crystal; symmetry; system; functional; remark; result
anatase TiO2 supercell of 8 formula units containing 1 substitutional Mg (Ti site) and 1 interstitial Mg; -; space group P1, fully optimized lattice, most stable atomic arrangement found, axes referred to ideal anatase with a ≤ b; LDA; not checked against measurements; "lattice constant a 3.779 Å; lattice constant b 3.874 Å; lattice constant c 9.269 Å; volume per formula unit 33.93 Å³; largest deviation of a cell angle from 90° 0.4 degrees"
non-crystalline In-Zn oxide of metal composition In:Zn = 1:2; -; "Zn atom (bonded to 3 O; to 4 O without the defect; 2.44 Å from the defect) at an O vacancy (charge 0; the missing O was bonded to 1 In and 3 Zn; nearest metals In at 1.3 Å, Zn at 1.7 Å, Zn at 2.4 Å, Zn at 2.6 Å and Zn at 3.5 Å)"; r²SCAN; "such values missed their lab check; a learned potential made the glass"; "quadrupole coupling C_Q of ⁶⁷Zn 32.6 MHz; field-gradient asymmetry η 0.07"
α-Al2O3; R-3c; Y on Al's site, charge +1, spin 1/2, about C1 symmetry, nucleus: O with 4 Al at 1.87 to 2.01 Å, 2.49 Å from the atom with the most spin; HSE; -; "isotropic ¹⁷O hyperfine coupling a -11.8 MHz; axial ¹⁷O hyperfine coupling b (A∥ = a + 2b) -15.5 MHz; net spin on the atom (in its Voronoi cell) 0.087 electrons; net s spin on the atom (in its PAW sphere) 0.002 electrons; net p spin on the atom (in its PAW sphere) 0.078 electrons"
bond-breaking step that turns adsorbed Ti(NH)I2 into adsorbed Ti(NH)I plus iodine adatom on N/Ti-terminated TiN(100); -; -; RPBE//rev-vdW-DF2; this method puts whole depositions too far uphill; reaction energy (each species adsorbed separately) 0.68 eV
B2 ScRu; Pm-3m; -; GGA-PBEsol; not checked against measurements; "ballistic conductance per area (across the (001) plane) 1.11 ×10¹⁵ S/m²; ballistic conductance per area (across the (110) plane) 1.24 ×10¹⁵ S/m²; ballistic conductance per area (across the (111) plane) 1.28 ×10¹⁵ S/m²; ballistic conductance per area (mean over all planes) 1.22 ×10¹⁵ S/m²"
CaRhSn2; Cmcm; r2SCAN structure, axes a < c < b; r²SCAN; -; "ballistic conductance per area (across the (001) plane) 0.380 ×10¹⁵ S/m²; ballistic conductance per area (across the (100) plane) 0.448 ×10¹⁵ S/m²; ballistic conductance per area (across the (010) plane) 0.307 ×10¹⁵ S/m²; ballistic conductance per area (across the (110) plane) 0.436 ×10¹⁵ S/m²; ballistic conductance per area (across the (101) plane) 0.440 ×10¹⁵ S/m²; ballistic conductance per area (across the (011) plane) 0.377 ×10¹⁵ S/m²"
water attack on cluster-modeled GeO2 (Ge(OH)3-OGeH3) with Ge-O bond rupture in aqueous solution; -; in neat water with 3 additional explicit waters, associative route; PBE0-D3(BJ)/SMD//B3LYP-D4; "this method missed its lab check; the change with temperature is unreliable"; "log10 of the Eyring rate per bond in s⁻¹ (80 °C, in pure water) 2.1; log10 of the Eyring rate per bond in s⁻¹ (160 °C, in pure water) 2.2"
one Pt adatom on unsupported monolayer 1H-MoS2 with both S sites of one vertical column occupied by O; -; at the saddle point for penetration through the sheet; r²SCAN+rVV10; -; "distance from the sheet's mid-plane 0.13 Å; Bader charge of Pt -0.10 e; Hirshfeld moment of Pt 0.10 μB; net spin moment 0 μB; shortest Pt-S distance 2.25 Å; shortest Pt-Mo distance 2.42 Å"
monoclinic HfO2; P21/c; (O_i–Si_Hf) defect complex, charge +1, spin 1/2, about C1 symmetry, nucleus: O with 1 O at 1.32 Å and 2 Hf at 2.20 to 2.53 Å, 1.32 Å from the atom with the most spin; r²SCAN on HSE06 geometries; in a test radical the isotropic part was over 25% off the all-electron value; "isotropic ¹⁷O hyperfine coupling a -40.1 MHz; axial ¹⁷O hyperfine coupling b (A∥ = a + 2b) -56.9 MHz"
isolated neutral Mg–Tc diatomic system; -; lowest-energy state found, zero impact parameter, as a function of c.m. collision energy; scalar-relativistic CCSD(T); "not checked against measurements; less sure, as one determinant describes the pair poorly"; "distance of closest approach (at 100 eV) 0.988 Å; distance of closest approach (at 300 eV) 0.728 Å"
α-cristobalite SiO2(101) with 4.9 Q³ silanols/nm²; -; "N atom (in C12H34N4Zr; bonded to 2 C and Zr; one of 2 alike) of reacted Zr(NEtMe)4 (turned into C12H34N4Zr (with H2 from the slab, on O)), θ = 0.61 nm⁻²"; r²SCAN ΔSCF on r²SCAN+rVV10 geometries; "its lab check passed, but had no case like this; other products may be lower"; core-level N 1s binding energy (from the vacuum level of the adsorbate-free surface, calibrated to one measured line) 403.65 eV
amorphous InGaZnO4 of low density (4.75 g/cm³); -; In atom (bonded to 5 O at 2.09 to 2.21 Å), defect-free, quenched sample 3; LAK on r²SCAN geometries; "such values missed their lab check, which had only other elements; a learned potential made the glass"; quadrupole coupling C_Q of ¹¹⁵In 168 MHz